First-principles data

With HSE06 ΔSCF on r²SCAN geometries, we obtain for a hafnium–vacancy defect pair (Hf_{In}–V_{Zn}) in monoclinic IGZO (InGaZnO₄) (P2/m) (Ga and Zn ordered in rows, charge -1, on the In site with 6 O at 2.17 to 2.23 Å, atom: O with 1 Hf at 1.99 Å and 2 In at 2.10 to 2.11 Å, 2.0 Å from the defect) (remark: such values missed their lab check) an O 1s core-level shift relative to the same site in the perfect crystal of -0.90 eV and an O 1s BE shift referenced to the mean over O sites in the pristine host of -1.13 eV.